First-principles data

1. rhombohedral ZrSn₃Te₈ (R3̄m, No. 166): rVV10 lowest zone-centre optic mode frequency (negative when imaginary) 20.90 cm^-1
2. rhombohedral Pb₄MgSe₂Te₃ (R3m, No. 160): MACE-MPA-0 (machine-learned potential) (remark: without LO-TO splitting) ω_max(Γ) 204 cm^-1
3. cubic TiPdNiGa (F4̄3m, No. 216): DFT (r2SCAN) N(E) within ~0.2 eV of EF 0.790 states/eV per atom, mean magnitude of the group velocity on the Fermi surface 3.021 10⁵ m/s, Hill shear modulus 31.45 GPa, E_Hill 89.10 GPa, C11 188.7 GPa, C12 171.6 GPa
4. hexagonal Ti₆AlSb₂ (P6̄2m, No. 189): DFT (r2SCAN) crystal density 5.616 g/cc, avg. NN distance rNN 2.676 angstrom, cell length a 7.091 angstrom, lattice parameter c 3.787 angstrom, average distance from the Al site to its 9 nearest neighbors 2.626 angstrom
5. γ-TeO₂, -2.4% [100] uniaxial strain: DFT (r2SCAN) longest Te–X distance (X = first-shell neighbor) 2.192 angstrom, mean ε_trans 0.264 %
6. TiRuCoGa (F-43m): DFT (PBEsol) (remark: without LO-TO splitting) ω_max(Γ) 258 cm^-1
7. orthorhombic MgCuO₂ (Cmme, No. 67): rev-vdW-DF2 N(E) within ~0.2 eV of EF 0.252 states/eV per atom
8. Fr2CsAgF6 (Fm-3m): LAK calculated VBM–CBM gap 0.00 eV